Relaxed structures from a DFT study of a Si dangling bond (backed by two Si and one O) near the interface of Al2O3 on Si(001)

They can include metastable forms and reference structures, such as a clean host or a free molecule. Learned potentials proposed many of the starting structures, and made any amorphous part.

A reaction's end (Al54H6NO93Si104, net moment 1 μB), relaxed in HSE06:
258
Lattice="10.8885 0 0 0 10.8885 0 0.0498 0.3116 31.9149" pbc="T T T"
O 1.467 4.145 0.096
O 3.992 7.075 0.142
Si 8.31 2.581 0.527
Si 0.253 5.221 0.533
Si 5.059 5.891 0.528
Si 6.034 10.226 0.475
Si 10.628 0.444 0.649
Si 2.535 3.015 0.648
Si 7.769 8.611 0.635
H 5.564 1.629 0.8
Si 3.003 8.232 0.756
Si 6.751 1.351 1.769
Si 1.362 6.907 1.821
Si 9.544 4.126 1.875
Si 4.089 4.229 1.922
Si 6.771 6.897 1.867
Si 9.463 9.664 1.861
Si 1.368 1.48 1.982
Si 4.316 9.628 2.029
Si 2.833 0.122 3.241
Si 5.512 2.839 3.221
Si 8.194 5.542 3.183
Si 0.012 8.287 3.168
Si 8.152 0.084 3.321
Si 10.862 2.821 3.331
Si 2.695 5.571 3.273
Si 5.533 8.212 3.394
Si 1.406 9.633 4.548
Si 4.131 1.518 4.616
Si 1.36 4.208 4.643
Si 6.853 4.202 4.595
Si 9.538 6.936 4.563
Si 9.52 1.454 4.665
Si 4.082 6.886 4.656
Si 6.855 9.609 4.715
Si 0.051 0.094 5.949
Si 5.468 0.131 5.993
Si 2.744 2.848 5.978
Si 8.183 2.849 5.994
Si 5.478 5.541 5.972
Si 10.894 5.589 5.967
Si 2.735 8.285 5.966
Si 8.232 8.26 6.019
Si 1.387 1.469 7.33
Si 4.117 4.197 7.331
Si 9.551 4.215 7.339
Si 1.384 6.934 7.34
Si 6.832 6.906 7.346
Si 4.095 9.644 7.334
Si 9.598 9.642 7.34
Si 6.832 1.487 7.361
Si 2.739 0.109 8.698
Si 8.227 0.12 8.69
Si 0.023 2.838 8.688
Si 5.465 2.857 8.701
Si 2.767 5.568 8.682
Si 8.198 5.563 8.71
Si 0.048 8.3 8.709
Si 5.472 8.287 8.69
Si 4.106 1.481 10.03
Si 1.396 4.206 10.028
Si 9.558 6.957 10.046
Si 6.858 9.646 10.039
Si 9.561 1.484 10.086
Si 6.837 4.206 10.065
Si 4.125 6.919 10.066
Si 1.386 9.652 10.092
Si 5.515 0.159 11.36
Si 2.737 2.825 11.381
Si 8.169 2.838 11.436
Si 0.04 5.594 11.363
Si 5.529 5.593 11.437
Si 2.755 8.275 11.419
Si 8.205 8.299 11.433
Si 0.023 0.121 11.471
Si 4.154 4.158 12.686
Si 9.535 4.274 12.7
Si 4.178 9.669 12.669
Si 1.397 1.501 12.807
Si 6.821 1.468 12.832
Si 1.375 6.914 12.778
Si 6.897 6.948 12.85
Si 9.514 9.664 12.845
Si 2.818 5.502 14.002
Si 10.836 2.926 14.05
Si 5.525 8.408 14.098
Si 2.855 10.98 14.056
Si 5.445 2.852 14.16
Si 8.274 5.558 14.218
Si 10.874 8.261 14.158
Si 8.145 11.022 14.267
Si 4.15 6.953 15.255
Si 1.431 4.18 15.356
Si 1.437 9.66 15.355
Si 9.493 1.644 15.512
Si 6.83 4.185 15.524
Si 4.095 1.466 15.552
Si 9.594 6.933 15.676
Si 6.762 9.677 15.71
Si 0.461 0.594 16.396
Si 2.149 2.276 16.56
Si 5.698 5.895 16.639
Si 2.672 8.123 16.605
Si 0.513 5.797 16.752
Si 7.954 2.722 17.036
Si 7.974 8.1 17.018
Si 5.594 0.434 17.088
O 1.565 7.01 17.135
O 6.853 6.907 17.27
O 6.969 1.378 17.499
H 0.147 0.306 17.824
H 4.925 5.34 17.765
O 3.589 8.7 17.786
O 2.175 2.356 18.221
O 0.434 5.041 18.202
O 8.524 8.758 18.378
O 8.283 3.35 18.461
O 5.188 0.391 18.718
Al 1.057 3.63 19.249
Al 1.611 0.859 19.287
O 1.497 10.038 19.276
Al 7.026 0.897 19.404
Al 3.73 8.269 19.448
O 8.784 0.617 19.604
O 2.491 4.672 19.607
O 5.43 7.615 19.611
O 0.343 2.054 19.684
O 5.393 4.717 19.829
Al 1.157 6.049 19.755
O 7.915 5.615 19.86
Al 8.649 9.638 19.919
O 2.244 7.479 19.993
Al 7.645 3.779 20.141
Al 6.253 6.156 20.053
O 10.69 7.21 20.093
O 6.583 2.309 20.303
Al 0.857 8.789 20.349
O 6.91 10.167 20.284
Al 4.439 0.223 20.404
O 2.892 1.06 20.508
Al 9.834 1.601 20.634
Al 3.893 4.435 20.591
O 0.267 4.678 20.57
Al 9.12 6.634 20.702
O 4.287 9.416 20.677
O 10.172 9.639 20.797
Al 6.025 8.732 20.955
O 8.081 8.114 21.075
O 9.07 3.132 21.158
O 4.132 3.035 21.628
O 6.114 6.619 21.796
O 5.242 0.739 21.903
O 10.62 0.937 22.048
O 6.933 4.065 22.046
O 3.411 5.496 22.027
Al 2.812 1.911 22.064
Al 5.854 2.51 22.057
Al 10.446 4.444 22.148
O 1.38 9.218 22.103
O 9.091 5.695 22.228
O 1.536 3.126 22.395
Al 10.649 10.043 22.511
O 6.227 9.151 22.72
Al 4.658 6.478 22.758
O 7.363 1.684 22.906
Al 8.206 8.457 22.878
Al 6.673 10.944 22.906
Al 8.328 3.132 22.962
Al 2.178 4.649 23.005
O 0.728 5.616 23.046
Al 7.222 5.587 23.095
O 3.986 7.986 23.242
O 9.999 8.317 23.163
O 2.18 0.9 23.342
O 8.356 10.229 23.252
O 10.074 3.173 23.438
Al 2.428 8.783 23.403
Al 0.439 1.812 23.522
Al 10.91 7.008 23.927
O 5.279 2.746 23.956
O 5.488 5.579 23.989
O 7.664 7.162 23.952
O 10.769 10.825 24.246
O 7.956 4.364 24.298
Al 4.98 9.191 24.261
O 2.976 4.166 24.48
O 5.718 10.84 24.476
O 1.467 7.855 24.561
Al 4.752 4.216 24.712
O 3.195 9.761 24.723
Al 9.154 10.485 24.834
Al 2.148 0.449 25.107
Al 5.077 1.436 25.078
O 1.058 2.062 25.317
O 10.273 6.156 25.328
Al 8.874 5.085 25.573
Al 7.417 7.71 25.642
O 5.72 8.305 25.617
O 3.455 1.584 25.69
O 8.603 9.043 25.692
Al 2.367 3.12 25.9
O 8.524 0.595 26.166
Al 2.01 8.461 26.188
O 7.76 6.137 26.445
O 5.872 2.013 26.549
O 4.52 4.357 26.484
O 1.485 10.241 26.494
O 1.859 4.853 26.681
O 3.475 7.444 26.722
O 9.88 4.238 26.773
Al 0.274 5.763 26.887
Al 3.444 5.718 27.061
O 0.79 7.527 27.139
Al 7.346 1.373 27.169
Al 8.271 9.792 27.344
Al 5.197 8.138 27.383
O 7.25 8.335 27.632
Al 4.749 2.846 27.704
O 2.855 2.894 27.82
Al 0.505 10.917 27.827
O 9.981 9.781 27.935
Al 9.652 3.005 27.957
O 7.937 2.698 28.106
O 5.663 6.578 28.233
Al 7.623 6.654 28.163
O 7.09 10.904 28.235
O 10.559 1.537 28.337
Al 10.666 8.185 28.444
O 4.697 9.438 28.352
O 9.406 7.004 28.606
Al 1.869 4.28 28.692
O 0.444 5.305 28.652
O 4.526 1.37 28.822
O 3.319 5.34 28.833
O 5.622 3.81 28.961
O 1.883 11.13 29.036
Al 5.477 10.751 29.102
Al 2.825 1.74 29.309
O 7.941 5.297 29.288
Al 5.01 5.433 29.384
Al 7.334 3.68 29.498
Al 9.79 5.467 29.611
O 9.773 3.555 29.652
O 1.46 2.9 29.785
O 0.684 8.695 29.765
Al 10.784 2.14 30.129
Al 1.459 10.036 30.382
O 5.7 10.788 30.85
O 0.377 0.487 31.023
O 5.482 5.571 31.019
H 4.369 2.744 31.073
O 7.489 3.199 31.139
O 10.338 5.978 31.177
H 8.262 8.522 31.185
N 3.459 2.32 31.268
O 2.569 9.648 31.602
H 3.732 1.454 31.739
O 9.724 1.992 31.869
